Computed values

Crystal & Theory & Remark & Result \\
\hline
rhenium(0001) contact to silica(100) (P4$_{1}$2$_{1}$2), lattice match 4 & r2SCAN+rVV10 with HSE06 band edges & this method failed a lab check: a barrier's change between two metals on one substrate & electron barrier 3.52 eV; hole barrier 4.04 eV \\
silver(111) contact to calcium dialuminate (100), lattice match 2 & r2SCAN+rVV10 with HSE06 band edges & this method failed a lab check: a barrier's change between two metals on one substrate & electron barrier 2.36 eV; hole barrier 3.52 eV \\
P63/mmc RhTe(10-11) on P-3m1 La2O3(01-11) & r2SCAN+rVV10 with HSE06 band edges & this method failed a lab check: a barrier's change between two metals on one substrate & electron barrier 2.74 eV; hole barrier 2.53 eV \\
barium(110) bonded to beryllium oxide (10$\bar{1}$0) & r2SCAN+rVV10 with HSE06 band edges & - & electron barrier 3.55 eV \\
gallium(II) sulfide monolayer/purple plague (111) & r2SCAN+rVV10 with HSE06 band edges & this method failed a lab check: a barrier's change between two contacts, against spectra & electron barrier 0.589 eV; hole barrier 2.69 eV \\
silver subfluoride (10$\bar{1}$0) contact to hafnium silicate (110), lattice match 2 & r2SCAN+rVV10 with HSE06 band edges & this method failed a lab check: a barrier's change between two metals on one substrate & electron barrier 3.96 eV; hole barrier 3.33 eV \\
tungsten(110) bonded to bixbyite-type indium oxide (110) & r2SCAN+rVV10 with HSE06 band edges & - & electron barrier -0.391 eV \\
molybdenum ditelluride monolayer/PdBi$_{2}$ & r2SCAN+rVV10 with HSE06 band edges & this method failed a lab check: a barrier's change between two contacts, against spectra & electron barrier 0.362 eV; hole barrier 1.01 eV \\